First-principles data

Within HSE06, a vacant O site near the interface of amorphous Al2O3 on bixbyite-phase In2O3(001) (within a-Al2O3, 5.1 Å beyond interface 2, first shell of 3 Al) (remark: one site in one model; one charge is only metastable; this method missed its lab check; includes rebonding) is found to have a vertical level above valence band of bixbyite In2O3 (charge 0 to +1) of 1.68 eV, an E(q = +1, geometry of q = 0) − E(q = +1, relaxed geometry) of 2.01 eV and a ΔQ between the relaxed geometries of charge states +1 and 0 of 4.2 amu^½ Å.